Crystal; Space group; System; Theory; γ_surf [J/m^2]
TiZrAs (100) surface; #139; 5.6 Å film; r2SCAN; 2.0